When AlAs (100) on a BeTe (100) substrate, lattice match 2 is calculated with r2SCAN+rVV10 with dielectric-dependent hybrid r2SCAN band edges (remark: this method missed its lab check), the conduction offset (film less substrate) is -1.10 eV.
We ran a dielectric-dependent hybrid + SOC on the PbHf₀.₂₅Ti₀.₇₅O₃–NaNbO₃ heterointerface, (001) orientation, at the in-plane lattice constant of NaNbO₃ (remark: this method failed a lab check: barrier for electrons) and found that its electron barrier from the first layer into the second is -0.182 eV.
When TiRh3 on ZnO(000-1) is calculated with r2SCAN with HSE06 band edges (remark: this method failed its lab check), the electron barrier is 0.19 eV and the hole barrier is 2.31 eV.
We ran r2SCAN+rVV10 on Pnma CaSnO3(001) on R3m BaTiO3(11-20) and found that its work of separation is 2.78 J/m², its shortest distance across is 2.04 Å and its interface dipole is 0.43 eV.
We ran r2SCAN+rVV10 on a hexagonal CdSe (10-10)/BeO (11-20) junction and found that its work of separation is 0.27 J/m², its shortest distance across is 2.41 Å and its interface dipole is 0.35 eV.
When a hexagonal Si₃N₄ (0001)/Mo (111) junction is calculated with r2SCAN+rVV10 (remark: this method missed its lab check), the electronic permittivity of the film along the normal is 4.10.
We ran r2SCAN+rVV10 on Pnnm Zr2Se(100) on P4/nmm SnO(001) and found that its shortest distance across is 2.87 Å and its interface dipole is 0.02 eV.
We ran r2SCAN+rVV10 on the Pb (001)/BaO-terminated BaTiO₃ (001) (cubic perovskite type) interface (remark: this method failed a lab check: a work of adhesion's change between two substrates) and found that its work of separation is 0.37 J/m², its work of adhesion (at most twice the metal's surface energy) is 0.37 J/m² and its contact angle is 101 degrees.
When a LaPt₂ (110)/P (010) junction is calculated with r2SCAN+rVV10, the shortest distance across is 2.26 Å and the interface dipole is -0.84 eV.
When a hexagonal C (0001)/Y₃GaO₆ (110) junction is calculated with r2SCAN+rVV10 (remark: this method failed a lab check: work of separation), the work of separation is 0.38 J/m².
We ran r2SCAN+rVV10 on the Ir (001)/MoSi-terminated Mo₃Si (001) (A15 type) interface (remark: this method failed its lab check) and found that its work of separation is 5.41 J/m², its work of adhesion (at most twice the metal's surface energy) is 5.41 J/m² and its contact angle is 58 degrees.
We ran r2SCAN+rVV10 on R32 Ni3Se2(01-12) on Fm-3m ScB12(110) and found that its work of separation is 2.02 J/m², its shortest distance across is 1.93 Å and its contact potential is 0.99 eV.